Al6CuPt2 [P-3m1], neutral vacancy on the Cu sublattice (VCu), 36 atoms/cell
functional: r2SCAN
mean outward shift of the defect site's first shell of neighbours: -0.007 Å
largest shift of a host atom: 0.032 Å

GaMg2P4V [I-4], neutral vanadium on the Mg site (site 1 of 2), 32 atoms/cell
functional: PBEsol
mean outward shift of the defect site's first shell of neighbours: -0.212 Å
largest shift of a host atom: 0.227 Å

N4Nb2TaTi [P3m1], neutral vacancy on the Ta sublattice (VTa), 32 atoms/cell
functional: r2SCAN
mean outward shift of the defect site's first shell of neighbours: 0.089 Å
largest shift of a host atom: 0.215 Å

CaCsH3 [R-3m], neutral vacancy on the Cs sublattice (VCs), -1% biaxial strain in the (111) plane of the ordered structure, 45-atom supercell
functional: LDA
mean outward shift of the defect site's first shell of neighbours: 0.159 Å
largest shift of a host atom: 0.174 Å

Ge2MoSi2W [P4mm], neutral vacancy on the W sublattice (VW), 24 atoms/cell
functional: PBEsol
mean outward shift of the defect site's first shell of neighbours: -0.038 Å
largest shift of a host atom: 0.073 Å

KLaO6Ti2 [P4/mmm], neutral vacancy on the Ti sublattice (VTi), 40 atoms/cell
functional: PBE
mean outward shift of the defect site's first shell of neighbours: 0.130 Å
largest shift of a host atom: 0.214 Å

Pt2Si2Y [P4/nmm], neutral Pt on the Y site (PtY), 30 atoms/cell
functional: r2SCAN
mean outward shift of the defect site's first shell of neighbours: -0.004 Å
largest shift of a host atom: 0.327 Å

ordered LiBr0.5I0.5 [P3m1], neutral vacancy on the Li sublattice (VLi) (next to 3 Br and 1 I), 36 atoms/cell
functional: PBEsol
mean outward shift of the defect site's first shell of neighbours: 0.069 Å
largest shift of a host atom: 0.151 Å